AgGaSnSe4 in I-4; r2SCAN+rVV10; mean Bader basin volume (Ag): 23.2 Å³; mean Bader basin volume (Ga): 14.7 Å³; mean Bader basin volume (Sn): 21.4 Å³; mean Bader basin volume (Se): 31.9 Å³
TiV2Sb in Ama2; r²SCAN; mean Bader basin volume (Ti): 11.4 Å³; mean Bader basin volume (V): 13.6 Å³; mean Bader basin volume (Sb): 24.7 Å³
ZrPd6Zn5 in Cmmm; r²SCAN; mean Bader basin volume (Zr): 12.5 Å³; mean Bader basin volume (Pd): 17.4 Å³; mean Bader basin volume (Zn): 11.9 Å³
RbBa2CrBr8 in P2/m; r2SCAN+U+rVV10; mean Bader basin volume (Rb): 31.4 Å³; mean Bader basin volume (Ba): 27.6 Å³; mean Bader basin volume (Cr): 10.1 Å³; mean Bader basin volume (Br): 39.5 Å³
Ba2Zn3Sn in Fmmm; r²SCAN; mean Bader basin volume (Ba): 30.3 Å³; mean Bader basin volume (Zn): 26.8 Å³; mean Bader basin volume (Sn): 40.1 Å³
GdRh3 in P6_3/mmc; r²SCAN; mean Bader basin volume (Gd): 16.5 Å³; mean Bader basin volume (Rh): 17.5 Å³
LaBrCl2 in P2_1/m; r2SCAN+rVV10; mean Bader basin volume (La): 19.9 Å³; mean Bader basin volume (Br): 34.0 Å³; mean Bader basin volume (Cl): 27.1 Å³
C6H10S2 in P21/c; r2SCAN+rVV10; mean Bader basin volume (C): 11.5 Å³; mean Bader basin volume (H): 6.8 Å³; mean Bader basin volume (S): 25.1 Å³
Ta2Sb2S7 in Imm2; r2SCAN+rVV10; mean Bader basin volume (Ta): 12.7 Å³; mean Bader basin volume (Sb): 27.3 Å³; mean Bader basin volume (S): 24.1 Å³
La(HSO4)3 in P63; r²SCAN; mean Bader basin volume (La): 17.6 Å³; mean Bader basin volume (H): 2.0 Å³; mean Bader basin volume (S): 3.5 Å³; mean Bader basin volume (O): 16.0 Å³
BaV2SiO8 in P-3; r²SCAN; mean Bader basin volume (Ba): 23.9 Å³; mean Bader basin volume (V): 7.6 Å³; mean Bader basin volume (Si): 2.5 Å³; mean Bader basin volume (O): 15.4 Å³
CuTi2Te4 in Fd-3m; r2SCAN+rVV10; mean Bader basin volume (Cu): 16.3 Å³; mean Bader basin volume (Ti): 11.5 Å³; mean Bader basin volume (Te): 35.3 Å³
Ca2AuSi2 in C2/m; r²SCAN; mean Bader basin volume (Ca): 14.2 Å³; mean Bader basin volume (Au): 29.2 Å³; mean Bader basin volume (Si): 27.0 Å³
Rh2ZnGa in Fm-3m; r²SCAN; mean Bader basin volume (Rh): 16.1 Å³; mean Bader basin volume (Zn): 10.2 Å³; mean Bader basin volume (Ga): 10.9 Å³
SrPdAl3 in I4mm; r²SCAN; mean Bader basin volume (Sr): 18.7 Å³; mean Bader basin volume (Pd): 33.3 Å³; mean Bader basin volume (Al): 17.5 Å³
Na6OCl4 in R-3c; r²SCAN; mean Bader basin volume (Na): 9.5 Å³; mean Bader basin volume (O): 19.4 Å³; mean Bader basin volume (Cl): 37.9 Å³
LiAg2RhBr6 in R3; r2SCAN+rVV10; mean Bader basin volume (Li): 3.9 Å³; mean Bader basin volume (Ag): 19.7 Å³; mean Bader basin volume (Rh): 14.7 Å³; mean Bader basin volume (Br): 32.0 Å³
Sc2MgAu4Ga in R-3m; r²SCAN; mean Bader basin volume (Sc): 10.5 Å³; mean Bader basin volume (Mg): 5.7 Å³; mean Bader basin volume (Au): 25.5 Å³; mean Bader basin volume (Ga): 15.7 Å³
Bi6IrO12 in R-3; r²SCAN; mean Bader basin volume (Bi): 18.5 Å³; mean Bader basin volume (Ir): 11.1 Å³; mean Bader basin volume (O): 13.8 Å³
ordered Hf0.75Zr0.25Bi in Pmmn; r2SCAN+rVV10; mean Bader basin volume (Hf): 18.6 Å³; mean Bader basin volume (Zr): 17.7 Å³; mean Bader basin volume (Bi): 32.9 Å³
Rb2LiMnH6 in P-3m1; r²SCAN; mean Bader basin volume (Rb): 29.0 Å³; mean Bader basin volume (Li): 3.4 Å³; mean Bader basin volume (Mn): 11.3 Å³; mean Bader basin volume (H): 12.4 Å³
LaPd3PtB in P6/mmm; r²SCAN; mean Bader basin volume (La): 20.5 Å³; mean Bader basin volume (Pd): 16.8 Å³; mean Bader basin volume (Pt): 20.9 Å³; mean Bader basin volume (B): 7.4 Å³
Sc5MgIn4 in Pmmm; r²SCAN; mean Bader basin volume (Sc): 14.6 Å³; mean Bader basin volume (Mg): 18.9 Å³; mean Bader basin volume (In): 32.5 Å³
LiLuP2S6 in C2/c; r2SCAN+rVV10; mean Bader basin volume (Li): 3.9 Å³; mean Bader basin volume (Lu): 13.9 Å³; mean Bader basin volume (P): 10.9 Å³; mean Bader basin volume (S): 30.8 Å³